First-principles data

crystal	symmetry	theory	remark	excess enthalpy over a mechanical mixture of Cc BeAlSiN<sub>3</sub> and Cc BeAlSiP<sub>3</sub> [meV atom⁻¹]
Be2Al2Si2P3N3	P1	HSE06 hybrid DFT	doubtful: it includes the strain energy of another functional's geometry	276.0